First-principles data

MACE-MPA-0 (machine-learned potential) predicts that CaHgO₂ (P6₃/mmc) has a modulus of rigidity (Hill average) of 15.71 GPa, a Young's modulus E in the Hill approximation of 43.59 GPa, a c11 of 83.52 GPa, a c12 of 32.07 GPa, a c13 of 46.06 GPa and a c33 of 236.2 GPa.
HSE gives the (001) facet of dilead trioxide (Pnma) (8.8 Å film) an ionization potential of 5.61 eV.
r²SCAN predicts that the (101̄0) facet of WCo₅ (P6̄2m) (11.3 Å film) has a magnetic moment of 1.16 μ_B/atom.
GGA-PBEsol predicts that a neutral Pd-on-Bi antisite in Ca2Pd3Bi (R-3m) (24-atom cell) has a DOS near EF (about ±0.4 eV) of 0.434 states/eV per atom.
r²SCAN predicts that Cu substituting for Ni in Ni2Mn3O8 (C2/m) (1 in 8) has a net spin magnetization integrated over the cell of 21 μB and a largest atomic spin magnetic moment of 2.609 μB.
GGA-PBEsol gives Zn-site In (In_Zn) in Sr₂ZnTe₂F₂ (P4̄m2) (1 in 4) a computed maximum gap around the Fermi energy of 0.906 eV and a computed energy of the lowest unoccupied state relative to the highest occupied state of 0.000 eV.
HSE gives S-site As (As_S) in Cu₂CdSiS₂Se₂ (C2) (1 in 8) a computed maximum gap around the Fermi energy of 1.324 eV and a computed energy of the lowest unoccupied state relative to the highest occupied state of 0.000 eV.
PET-OMAD-S (machine-learned potential) gives ordered InP₀.₅As₀.₅ (Pca2₁) (remark: without LO-TO splitting) a highest-frequency Γ mode without LO–TO splitting of 320 cm-1.
r²SCAN predicts that the (110) facet of CoPt₂Pd₂ (I4/mmm) (7.6 Å film) has a DOS near EF (about ±0.2 eV) of 1.011 states/eV per atom, a DOS spin polarization near EF of -30.31 % and a largest atomic spin magnetic moment of 2.322 μB.
optB86b-vdW gives Hf substituting for Bi in La2BiO2 (I4/mmm) (20% Hf) a DOS near EF (about ±0.4 eV) of 0.256 states/eV per atom.
GGA-PBEsol gives the (100) surface of Mg5Zr4 (I4/mmm) (9.8 Å film) (remark: doubtful) a DOS near EF (about ±0.2 eV) of 0.753 states/eV per atom.
HSE gives a neutral Ge monovacancy (V_Ge) (next to 3 Ge and 1 Si) in ordered Ge₀.₇₅Si₀.₂₅ (Pmmn) (32-atom cell, Si-rich) (remark: doubtful: it includes the strain energy of another functional's geometry) a formation enthalpy of 3.71 eV.